Simulation summary

| formula | theory | remark | result |
|---|---|---|---|
| Cr (110)/single-layer PdSe₂ junction | r²SCAN+rVV10 with HSE06 band edges | the sheet didn't stay whole; this method failed a lab check: a barrier's change between two contacts, against spectra | n-type Schottky barrier height 1.12 eV; p-type Schottky barrier height 1.12 eV |
| Ru(0001) on NbC(001) (rock salt structure) | r²SCAN+rVV10 | - | interface separation energy 3.74 J/m2; adhesion work (no more than twice the surface energy of the metal) 3.74 J/m2; Young–Dupré contact angle 81.2 °; film–substrate separation 2.09 Å |
| Cu (001) on top of TiO2-terminated BaTiO₃ (001) | r²SCAN+rVV10 | this method failed a lab check: a work of adhesion's change between two substrates | interface separation energy 1.34 J/m2; adhesion work (no more than twice the surface energy of the metal) 1.34 J/m2; Young–Dupré contact angle 110 ° |
| Pt(001) on MgO(110) (rock salt structure) | r²SCAN+rVV10 | - | film–substrate separation 2.16 Å |
| Fd-3m MgAl2O4(100) on I4/m Ba2CaWO6(001), fit 2 | r²SCAN+rVV10 with HSE06 band edges | - | hole barrier from MgAl₂O₄ into Ba₂CaWO₆ -0.0166 eV; electron barrier from Ba₂CaWO₆ into MgAl₂O₄ 3.01 eV |
| Ba₃Sb electrode on amorphous SiO₂ | r²SCAN with HSE06 band edges | a learned potential made the glass; doubtful | p-type Schottky barrier height 6.55 eV |
| I4/mmm In (101)/Fm-3m K₂Te (111) | r²SCAN+rVV10 | this method failed a lab check: work of separation | work of separation per unit area 0.364 J/m2 |
| P-3m1 HfS2(0001) on C2/m AlNbO4(001) | r²SCAN+rVV10 | - | work of separation per unit area 0.314 J/m2; shortest interatomic distance across the interface 3.08 Å; interface dipole potential step ΔV -0.134 eV |